r2SCAN run on intermetallic TaNi6In (P4/mmm) finished: DOS near EF (about ±0.4 eV) = 0.439 states/eV per atom
r2SCAN run on GaB2P2Sb (P3m1), Si incorporated on the P sublattice (next to 3 B and 1 Ga), 1 in every 8 substituted finished: substitution energy E_sub = 0.29 eV
r2SCAN-L run on Ta4C2SbAs (P-6m2) finished: DOS near EF (about ±0.2 eV) = 0.420 states/eV per atom
PBEsol run on Ca3YZr2N6 (calcium yttrium zirconium nitride), (010)-oriented film, thickness ≈ 10 Å, indexed as {11-20} in the underlying hexagonal cell, Cd substituted for the outermost Ca finished: computed electronic band gap = 0.00 eV
PBEsol run on Hg2ZnTe3 (mercury zinc telluride) (P3m1), (11-20) slab, film thickness 4.5 Å finished: ionization potential (IP) = 5.14 eV
vdW-DF-C09 run on Ti2MoN3 (titanium molybdenum nitride) (P4/mmm) finished: DOS near EF (about ±0.4 eV) = 0.747 states/eV per atom
r2SCAN run on BaSrCa2Sb2O (I4mm), N incorporated on the O sublattice, 1 in every 5 substituted finished: cell parameter a = 4.846 Å, unit-cell edge length c = 17.49 Å, mean dopant-site bond length (CN = 5) = 2.442 Å, volumetric strain based on volume per atom = 0.317 %
r2SCAN+D3(BJ) run on ZrSn2S2Se4 (C2/m) finished: E_form = -0.83 eV atom⁻¹